First-principles data

amorphous SiO2 with 4.1 OH per nm², reaction C3H9OSi* + H* → C3H10OSi at a full inhibitor layer of (diethylamino)trimethylsilane (bound by SiMe3(NEt2) + H* → SiC3H9* + C4H11N; 2.8 per nm²), 1.45 nm² cell by rev-vdW-DF2//r2SCAN+rVV10 (remark: r2SCAN+rVV10 missed its lab check on layers' densities and losses; a lower path may exist; an unconfirmed saddle; one patch of a glass that a learned potential made; the slab has a lower form) -> barrier height 1.40 eV